Computed values

amorphous 3:1:1 indium-gallium-zinc oxide, 15 non-hydroxyl O atoms (those within 4 Å of the defect) at interstitial H (charge +1; as a hydroxyl; nearest metals In at 2.4 Å, In at 2.5 Å, In at 2.6 Å, Ga at 3.1 Å and In at 3.1 Å)
functional: DFT-r2SCAN
remark: not checked against measurements; a learned potential made the glass; without the cell's charged background, about 0.2 eV higher per unit of positive charge
mean O 1s ΔBE (initial state, same atoms, defective minus defect-free): 0.10 eV

gas-phase In(CH$_3$)$_3$···Al(CH$_3$)$_2$Cl adduct formed prior to ligand exchange to In(CH$_3$)$_2$Cl and Al(CH$_3$)$_3$, 2S+1 = 1
functional: PW6B95-D3(BJ)//ωB97X-D3(BJ)
remark: not checked against measurements
ΔH_298 with respect to the isolated reactants: -64.2 kJ/mol

thiospinel CuIr$_2$S$_4$, crystal structure from r2SCAN
functional: r2SCAN + Boltzmann transport with a constant relaxation time
remark: this method missed its lab check on Hall coefficients for a constant mean free path; the mean Hall coefficient's sign depends on the scattering that is assumed
ordinary R$_H$ at 295 K (low-field limit, negative if electron-like): -0.570 ×10⁻¹⁰ m³/C

gaseous TiHF, name: fluorohydridotitanium
functional: PBE0-D3(BJ)//ωB97X-D3(BJ)
remark: the singlet is spin-contaminated, so the true gap is probably about twice this
singlet–triplet electronic energy gap (E$_S$ − E$_T$): 0.40 eV

O-site N in amorphous In-Zn mixed oxide ([In]:[Zn] = 1:1), E$_F$ = E$_C$, relative to ½N$_2$ and ½O$_2$, O site bonded in the pristine host to Zn at 1.97, 1.98 and 2.02 Å and In at 2.21 Å
functional: DFT-HSE06
remark: a learned potential made the glass; not checked against measurements, and a related check on crystals missed; a single hole may be bound too weakly; one site in one model
energy of formation for charge state 0: 4.81 eV

one Rh atom on free-standing monolayer 1H-MoS$_2$ with one S vacancy in the top face, under 4% biaxial tensile strain, initial adsorption site, atom arriving from below
functional: r2SCAN+rVV10
remark: this method missed its lab check
height relative to the layer mid-plane (negative below): -2.11 Å

reaction CH4* → CH3* + H* on Al-terminated RuAl(100) precovered with 5.6 CH3 per nm², supercell area of 1.07 nm²
functional: harmonic transition-state theory on RPBE//rev-vdW-DF2
remark: the layer rearranges into a higher form than its reference, and a lower one may exist
log₁₀(k_−1/s⁻¹), reverse step, per site with θ = 1 for each reacting adsorbate, T = 300 °C: 3.3

amorphous indium zinc oxide with an atomic In:Zn ratio of 1:3, In atom (bonded to 6 O; 3.16 Å from the defect) at an O vacancy holding one H (charge -1; as H on metal; the missing O was bonded to 1 In and 3 Zn; nearest metals Zn at 1.5 Å, Zn at 2.0 Å, Zn at 2.1 Å, In at 2.1 Å and In at 3.5 Å)
functional: DFT-r2SCAN
remark: such values missed their lab check, which had only other elements; a learned potential made the glass; it may ionize in a larger cell; metals trap two of the electrons, and in HSE06 such forms are almost never as stable as charge +1
quadrupole coupling constant C_Q of ¹¹⁵In: -339 MHz
EFG asymmetry parameter η: 0.42

gaseous Zr(NEt2)⁺, triplet, rearranged, cation of: (diethylamido)zirconium
functional: B2GP-PLYP-D3(BJ)//ωB97X-D3(BJ)
remark: the singlet is spin-contaminated, so the true gap is probably about twice this
singlet–triplet electronic energy gap (E$_S$ − E$_T$): 0.21 eV

F interstitial in an amorphous Ga-Zn mixed oxide (Ga:Zn = 2:1 by moles of metal), site of a twofold-coordinated fluoride anion at charge -1, F–Ga and F–Zn distances of 1.91 and 1.96 Å respectively, Fermi energy at the conduction band edge, with respect to ½F$_2$
functional: DFT-HSE06
remark: a learned potential made the glass; not checked against measurements; one site in one model
energy of formation for charge state -1: -3.20 eV

isolated Mg atom on a suspended pristine GaS monolayer
functional: r2SCAN+rVV10
remark: not checked against measurements
ΔE‡ for passage through the sheet, relative to the landing site: 1.69 eV

MoO(NH)* on the Mo/N-terminated β-Mo$_2$N(001) surface
functional: RPBE//rev-vdW-DF2
remark: the same calculation in rev-vdW-DF2 missed its lab check
formation energy referenced to solid Mo and gas-phase NH$_3$, H$_2$O and H$_2$: -0.64 eV

cubic tungsten (Im-3m), free-standing (110) nanofilm (thickness 0.67 nm), 3-layer slab
functional: DFT-r2SCAN
electronic density of states at the Fermi energy, N(E$_F$): 0.750 states/(eV atom)

perovskite compound NaTaO$_3$, (001) film at +3% biaxial strain, space group Cc, pseudocubic axes a ≤ b, single domain at 0 K and fixed strain
functional: DFT (LDA)
remark: the same calculation in r2SCAN+rVV10 missed its lab check; the cell is polar, so this may be a frozen ferroelectric's response; r2SCAN+rVV10 missed a lab check of how strain shifts anatase's soft mode; the soft mode is very sensitive to the pseudopotentials
change in out-of-plane polarization from 0 to 1 MV/cm, for the softer sign of the field: 5.46 μC cm⁻²
stored energy density at an out-of-plane field of 1 MV/cm in the softer direction: 2.69 J/cm³

amorphous HfO$_2$ surface with OH at an areal density of 6.7 nm⁻², surface O atom (bonded to 2 H and Hf; accepting an H bond from O, donating 2 H bonds to O; 1.5 Å below the adsorbate-free surface's top heavy atom) beside reacted hexafluoroacetylacetone (enol) (split into C5HF6O2 (on Hf) and H (on O)), 0.84 nm⁻² coverage
functional: r2SCAN+rVV10
remark: one small patch, and a learned potential made the glass; other products may be lower
minimum bond distance r$_{min}$(O–H): 0.99 Å
longest O-H bond distance: 1.01 Å
bond distance R(O–Hf): 2.26 Å
hydrogen-bond distance to the H of the donor O–H group: 2.22 Å
closest H···O contact among donated hydrogen bonds: 1.68 Å

amorphous SiO$_2$ slab terminated with OH at an areal density of 4.1 nm⁻², etch step (*O)Si(OH)3 + H2O(g) → *OH + Si(OH)4(g) (H2O breaking the last Si-O back bond, with a neighbouring group of the surface as the proton's relay; once the site has reacted with 2 H2O), at the Si atom initially coordinated to four O atoms at 1.62, 1.63, 1.63 and 1.63 Å, breaking the 1.63 Å bond, 1.45 nm² supercell
functional: r2SCAN+rVV10
remark: one patch of a glass that a learned potential made; one site of one small amorphous model; the surface is metastable, as it has a lower form
vibrational zero-point correction to ΔE‡ with respect to the pre-reaction adsorption complex: -0.08 eV
zero-point vibrational energy (ZPVE) contribution to the transition state energy relative to isolated reactants: 0.03 eV
ΔE$_{ZPE}$ of adsorption into the pre-reaction state: 0.11 eV
zero-point energy correction to the reaction energy from separated reactants to separated products: 0.00 eV